DFT results

[r2SCAN] Ag3GeO4 (P-43n, cubic): shear modulus μ = 21 GPa, Young's modulus (Y) = 60 GPa
[r2SCAN] Y2W2O9 (P21/c, monoclinic): shear modulus μ = 60 GPa, Young's modulus (Y) = 156 GPa
[r2SCAN] SrCuScS3 (Cmcm, orthorhombic): shear modulus μ = 34 GPa, Young's modulus (Y) = 87 GPa
[r2SCAN] TmCo2Si2 (I4/mmm, tetragonal): shear modulus μ = 111 GPa, Young's modulus (Y) = 272 GPa
[r2SCAN] CuGe12Si16Sb3 (P1, triclinic): shear modulus μ = 56 GPa, Young's modulus (Y) = 135 GPa
[r2SCAN+rVV10] Ag16PdSn7Te16Se8 (Pm, monoclinic): shear modulus μ = 10 GPa, Young's modulus (Y) = 29 GPa
[r2SCAN] YNi3Si2 (C2/m, monoclinic): shear modulus μ = 83 GPa, Young's modulus (Y) = 211 GPa
[r2SCAN+U] Fe2Ge3O8 (P43212, tetragonal): shear modulus μ = 44 GPa, Young's modulus (Y) = 121 GPa
[r2SCAN] Hf3Ni2Si3 (Cmcm): shear modulus μ = 102 GPa, Young's modulus (Y) = 257 GPa
[r2SCAN+rVV10] RbIn3S5 (P2/m, monoclinic): shear modulus μ = 20 GPa, Young's modulus (Y) = 52 GPa
[PBEsol] W7Mo (R-3m, rhombohedral): shear modulus μ = 150 GPa, Young's modulus (Y) = 390 GPa
[r2SCAN] Zr3BSe3 (P21/m, monoclinic): shear modulus μ = 56 GPa, Young's modulus (Y) = 135 GPa
[r2SCAN+U] MgGa8V7O24 (P-3m1, trigonal): shear modulus μ = 81 GPa, Young's modulus (Y) = 215 GPa
[r2SCAN] PbZnSiO4 (Pna21): shear modulus μ = 34 GPa, Young's modulus (Y) = 86 GPa
[r2SCAN] Mg2PdAg (P4/mmm): shear modulus μ = 31 GPa, Young's modulus (Y) = 84 GPa
[r2SCAN+rVV10] LaPtAl4 (Cmcm, orthorhombic): shear modulus μ = 60 GPa, Young's modulus (Y) = 148 GPa
[r2SCAN] Li4Sr3P4 (Immm, orthorhombic): shear modulus μ = 40 GPa, Young's modulus (Y) = 94 GPa
[r2SCAN] inverse Heusler Fe2NiGa: shear modulus μ = 84 GPa, Young's modulus (Y) = 217 GPa
[r2SCAN+U] BaNi4O8 (R-3m, rhombohedral): shear modulus μ = 46 GPa, Young's modulus (Y) = 119 GPa
[r2SCAN+rVV10] Hg2CdTe2S (Cmc21): shear modulus μ = 14 GPa, Young's modulus (Y) = 37 GPa
[r2SCAN+rVV10] AgCuAl2O4 (P-6m2, hexagonal): shear modulus μ = 71 GPa, Young's modulus (Y) = 189 GPa
[r2SCAN] MgHf4N5 (C2/m): shear modulus μ = 181 GPa, Young's modulus (Y) = 438 GPa
[r2SCAN] CrFe2B4 (Immm, orthorhombic): shear modulus μ = 191 GPa, Young's modulus (Y) = 456 GPa
[r2SCAN] NbIrZn (Pnma, orthorhombic): shear modulus μ = 58 GPa, Young's modulus (Y) = 153 GPa